| crystal | system | theory | remark | result |
|---|---|---|---|---|
| the Ti-terminated rock-salt TiN(111) / L12 Al3Sc(111) junction | listed from the bottom up, matched at 4:1 surface cells, strained by up to 1.8%, close-packed rows parallel | r²SCAN | this method missed its lab check; an idealized interface | adhesion work Wa of Al3Sc on underlying TiN 3.92 J m⁻² |
| coincidence interface of Mo(110) with N-terminated WC-type TaN(0001) | 15:14 surface unit cells, twist angle 0.4°, in-plane strain in TaN of 1.4% and -0.7% | PBEsol | the same calculation in r2SCAN missed its lab check; an idealized interface; the parted face is only metastable | adhesion work 5.66 J m⁻²; W_sep (each side retains its interfacial atoms) 6.11 J m⁻² |
| bcc W(110)/TaN(111)/bcc W(110) junction with 7 atomic layers of Ta-terminated rock-salt TaN | bottom/middle/top, surface cell ratio 6:5:6, ε_max = 1.3%, in-plane rotation of close-packed rows between adjacent crystals 19° (lower interface), 19° (upper interface) | PBEsol | the same calculation in r2SCAN missed its lab check; an idealized interface | work of adhesion between the TaN and the upper W 5.66 J m⁻² |
| the coincidence interface of Cu(111) with bcc Ta(110) | matched at 14:10 surface cells, rotated by 10.2°, Ta strained by 3.1% and -2.7% | r2SCAN+rVV10 | the same calculation in r2SCAN missed its lab check; an idealized interface | adhesion work 4.08 J m⁻² |
| D022 Al3Ti(112) / 7 atomic planes of Ta-terminated rock-salt TaN(111) / D022 Al3Ti(112) junction | bottom/middle/top, surface cell ratio 3:10:3, ε_max = 1.5%, in-plane rotation of close-packed rows between adjacent crystals 28° (lower interface), 28° (upper interface), leads co-oriented | r²SCAN | this method missed its lab check; an idealized interface; it has moments that may be an artifact | work of adhesion between the TaN and the upper Al3Ti 3.92 J m⁻² |
| coincidence interface of RuAl(110) with N-terminated TiN(111) | 13:21 surface unit cells, twist angle 11.3°, in-plane strain in TiN of 1.7% and -1.2% | r²SCAN | this method missed its lab check; an idealized interface | adhesion work 2.64 J m⁻² |
| Mo2N (fcc metal with ordered N in half of its octahedral holes)(001) / bcc Mo(110) junction | sequence from the lowest layer up, 3:8 near-coincidence of surface cells, strains within 2.4%, 8° rotation between one crystal's close-packed rows and the next's | r²SCAN | this method missed its lab check; an idealized interface; it has moments that may be an artifact | work of adhesion (W_adh) between the lower Mo2N slab and the upper molybdenum slab 3.71 J m⁻² |
| Cu(001)–Ir(001) junction of two fcc metals | sequence from the lowest layer up, 10:9 near-coincidence of surface cells, strains within 1%, 18° rotation between one crystal's close-packed rows and the next's | r²SCAN | this method missed its lab check; an idealized interface | work of adhesion between the lower Cu and the upper Ir 3.74 J m⁻² |
| BCC W(110)/BCC W(110) contact with a cubic (B1) TiN(001) interlayer 4 atomic layers thick | bottom/middle/top, surface cell ratio 15:12:15, ε_max = 2.2%, in-plane rotation of close-packed rows between adjacent crystals 8° (lower interface), 8° (upper interface) | RPBE | the same calculation in r2SCAN missed its lab check; an idealized interface | work of adhesion between the TiN and the upper W 1.83 J m⁻² |
| face-centred cubic Cu(111) contact with a 7-atomic-layer rocksalt-structure TiN(111) interlayer, N-terminated | bottom/middle/top, surface cell ratio 13:9:13, ε_max = 1%, in-plane rotation of close-packed rows between adjacent crystals 14° (lower interface), 14° (upper interface), twin-related leads | RPBE | the same calculation in r2SCAN missed its lab check; an idealized interface | work of adhesion between the TiN and the upper Cu 0.94 J m⁻² |
| the Si-terminated fluorite NiSi2(111) / 7 atomic planes of N-terminated rock-salt TiN(111) / Si-terminated fluorite NiSi2(111) junction | listed from the bottom up, matched at 7:12:7 surface cells, strained by up to 1.9%, each crystal's close-packed rows turned from the last one's by 11° then 11°, the two leads aligned | RPBE | the same calculation in r2SCAN missed its lab check; an idealized interface | work of adhesion between the TiN and the upper NiSi2 1.39 J m⁻² |
| fcc-Cu(111)/hcp-Ru(0001) heterointerface | lowest in energy among 3 small supercells, in bottom-up order, commensurate at 13:12 surface cells, at most 1.4% strain, 16° relative rotation of close-packed rows, roughly 50% of atoms randomly interchanged between the two interfacial monolayers | RPBE | the same calculation in r2SCAN missed its lab check; the mixing is imposed, and needn't be stable | Wad (Ru on Cu, demixing energy included) 1.78 J m⁻² |
| Al(111) (A1)/RuAl(110) (CsCl prototype) heterojunction | bottom-up layer order, 13:7 surface-cell ratio, up to 1.2% applied strain, close-packed rows parallel | RPBE | the same calculation in r2SCAN missed its lab check; an idealized interface | work of adhesion between the lower Al and the upper RuAl 3.20 J m⁻² |
| fcc Cu(111) / D513 Cu2Al3(11-20) junction | sequence from the lowest layer up, 20:3 near-coincidence of surface cells, strains within 1.6%, 13° rotation between one crystal's close-packed rows and the next's | r²SCAN | this method missed its lab check; an idealized interface | work of adhesion between the lower Cu and the upper Cu2Al3 2.49 J m⁻² |
| bcc W(110) / Al-terminated θ-CuAl2(110) junction | sequence from the lowest layer up, 11:4 near-coincidence of surface cells, strains within 2.3%, 13° rotation between one crystal's close-packed rows and the next's | RPBE | the same calculation in r2SCAN missed its lab check; an idealized interface; a lower structure may exist | work of adhesion between the lower W and the upper CuAl2 3.07 J m⁻² |
| bcc W(110)/fcc Ir(111) interface | sequence from the lowest layer up, 14:15 near-coincidence of surface cells, strains within 1.4%, 11° rotation between one crystal's close-packed rows and the next's | r²SCAN | this method missed its lab check; an idealized interface | work of adhesion between the lower W and the upper Ir 5.54 J m⁻² |
| coincidence interface of tetragonal WSi2(110) with Ti-terminated TiN(111) | 4:9 surface unit cells, twist angle 0.2°, in-plane strain in TiN of 1.2% and 0.4% | PBEsol | the same calculation in r2SCAN missed its lab check; an idealized interface; its electronic or magnetic state is unsure | adhesion work 4.66 J m⁻² |
| coincidence interface of Cu(111) with two sheets of graphene | surface cell ratio 12:13, relative rotation 16.1°, residual graphene strain -1.5% / -1.5% | r2SCAN+rVV10 | the same calculation in r2SCAN missed its lab check; an idealized interface | adhesion work 0.49 J m⁻² |
| face-centred cubic Al(111) contact with a 7-atomic-layer rocksalt-structure TiN(111) interlayer, Ti-terminated | listed from the bottom up, strained by up to 3.7%, close-packed rows parallel, the two leads twinned | r²SCAN | this method missed its lab check; an idealized interface | work of adhesion between the TiN and the upper Al 4.18 J m⁻² |
| the bcc Mo(110) / Pd3Si-terminated Fe2P-type Pd2Si(0001) junction | listed from the bottom up, matched at 21:4 surface cells, strained by up to 1.6%, each crystal's close-packed rows turned from the last one's by 14° | r²SCAN | this method missed its lab check; an idealized interface | work of adhesion between the lower Mo and the upper Pd2Si 3.49 J m⁻² |
| Cu(111) (A1)/PdSi(010) (MnP prototype) heterojunction | sequence from the lowest layer up, 24:4 near-coincidence of surface cells, strains within 1.4%, 5° rotation between one crystal's close-packed rows and the next's | RPBE | the same calculation in r2SCAN missed its lab check; an idealized interface | work of adhesion between the lower Cu and the upper PdSi 1.73 J m⁻² |
| C54 TiSi2(001) / 7 atomic planes of Ta-terminated rock-salt TaN(111) / C54 TiSi2(001) junction | stack read upward, surface cells matched 3:7:3, imposed strain up to 0.4%, close-packed-row misorientation 18° at the first interface and 18° at the second, lattice constants increasing from a to c | RPBE | the same calculation in r2SCAN missed its lab check; an idealized interface; a lower structure may exist | work of adhesion between the TaN and the upper TiSi2 3.80 J m⁻² |
| Ir(111) (A1)/PtSi(010) (MnP prototype) heterojunction | sequence from the lowest layer up, 15:3 near-coincidence of surface cells, strains within 2.9%, 4° rotation between one crystal's close-packed rows and the next's | r²SCAN | this method missed its lab check; an idealized interface | work of adhesion between the lower Ir and the upper PtSi 3.65 J m⁻² |
| Au(111)–Rh(111) junction of two fcc metals | sequence from the lowest layer up, 13:16 near-coincidence of surface cells, strains within 1.1%, 14° rotation between one crystal's close-packed rows and the next's | r²SCAN | this method missed its lab check; an idealized interface; it has moments that may be an artifact | work of adhesion between the lower Au and the upper Rh 2.45 J m⁻² |
| bcc Mo(110) / B32 LiAl(110) junction | bottom-up layer order, 4:1 surface-cell ratio, up to 0.3% applied strain, close-packed rows parallel | r²SCAN | this method missed its lab check; an idealized interface | work of adhesion between the lower Mo and the upper LiAl 3.29 J m⁻² |
| Ru(hcp)(0001) / TiN(NaCl-type)(111), 7 atomic planes, N-terminated / Ru(hcp)(0001) | bottom/middle/top, surface cell ratio 9:7:9, ε_max = 1.6%, in-plane rotation of close-packed rows between adjacent crystals 19° (lower interface), 19° (upper interface) | PBEsol | the same calculation in r2SCAN missed its lab check; an idealized interface | work of adhesion between the TiN and the upper Ru 3.19 J m⁻² |
| fcc Ir(111) / Al-terminated θ-CuAl2(110) junction | bottom-up layer order, 3:1 surface-cell ratio, up to 2% applied strain, close-packed rows parallel | PBEsol | the same calculation in r2SCAN missed its lab check; an idealized interface | work of adhesion between the lower Ir and the upper CuAl2 3.75 J m⁻² |
| fcc Cu(111) / Mo-terminated A15 Mo3Al(001) junction | bottom-up layer order, 18:4 surface-cell ratio, up to 2.2% applied strain, close-packed rows parallel | PBEsol | the same calculation in r2SCAN missed its lab check; an idealized interface | work of adhesion between the lower Cu and the upper Mo3Al 3.88 J m⁻² |
| bcc Ta(110) / C54 TiSi2(001) junction | named from the bottom of the stack upward, surface meshes matched 10:4, strained up to 0.9% to fit, 4° angle between close-packed rows of adjacent crystals, a and c taken as the shortest and longest axes | r²SCAN | this method missed its lab check; an idealized interface; it has moments that may be an artifact | work of adhesion between the lower Ta and the upper TiSi2 4.23 J m⁻² |
| Si-terminated fluorite CoSi2(111) / C11b WSi2(110) junction | bottom-up layer order, 4:3 surface-cell ratio, up to 2.3% applied strain, close-packed rows parallel | RPBE | the same calculation in r2SCAN missed its lab check; an idealized interface | adhesion work Wa of WSi2 on underlying CoSi2 2.02 J m⁻² |
| the fcc Rh(111) / 1 atomic plane of bcc Mo(110) / fcc Rh(111) junction | listed from the bottom up, matched at 6:5:6 surface cells, strained by up to 3%, each crystal's close-packed rows turned from the last one's by 19° then 19°, the two leads twinned | RPBE | the same calculation in r2SCAN missed its lab check; an idealized interface; a layer is distorted or partly rebuilt | work of adhesion Wad at the Mo/upper Rh interface 4.87 J m⁻² |
| hcp ruthenium(0001) / FeB-structured TiSi(010) | sequence from the lowest layer up, 15:3 near-coincidence of surface cells, strains within 1.6%, 8° rotation between one crystal's close-packed rows and the next's | PBEsol | the same calculation in r2SCAN missed its lab check; an idealized interface | work of adhesion between the lower Ru and the upper TiSi 4.62 J m⁻² |